First-principles data

At the HSE level, P on N's site in β-Si3N4 (P63/m) (on the N site with 3 Si neighbours at a mean 1.74 Å, net spin 0 μB at charge 0 and 1 μB at charge -1) (remark: one charge is never the lowest (negative U)) shows a (0/-) CTL above the VBM of 5.30 eV and a (0/-) CTL below the CBM of 0.46 eV. According to r2SCAN with semicore states, an O atom (bonded to 3 In and 1 Ga at 1.95 to 2.18 Å) in amorphous oxide with a metal composition of In:Ga:Zn = 3:1:1 (undefected host, quenched structure no. 3) (remark: such values missed their lab check; a learned potential made the glass) has an electric quadrupole coupling constant C_Q of the O-17 nucleus of 2.33 MHz. At the RPBE//r2SCAN+rVV10 level, the reaction BCl3(g) → BCl2* + Cl* (dissociative adsorption) at neighbouring atoms of two dimers in one row (bare Ge and bare Ge) on Si(001)-(2×1):H surface, apart from the reacting sites (2.36 nm² supercell) (remark: not checked against measurements) shows a reaction energy relative to the separated reactants of -1.08 eV. At the transition-state theory on r2SCAN+rVV10 level, Mo(CO)6 adsorbed on a full inhibitor layer of butylphosphonic acid (bound by BuPO3H2 + OH* → PC4H10O3* + H2O; 3.4 per nm²), less one molecule per cell, on a-SiO2 (4.1 OH/nm²) (surface cell area 1.45 nm²) (remark: not checked against measurements; one patch of a glass that a learned potential made; the slab has a lower form; with estimated vibrations) shows an Arrhenius E_des for intact molecular desorption at 250 °C of 0.75 eV, a lg(A/s⁻¹) for desorption of the undissociated molecule, T = 250 °C of 16.4, a log10(k_des/s⁻¹) for molecular desorption at 150 °C of 7.5, a log10(k_des/s⁻¹) for molecular desorption at 250 °C of 9.2 and a log10(k_des/s⁻¹) for molecular desorption at 350 °C of 10.4.